DFT-r2SCAN predicts that the (103) surface of ZrGa (I41/amd) (ending in Zr over Zr and 2 Ga) has a surface energy of 2.25 J/m2.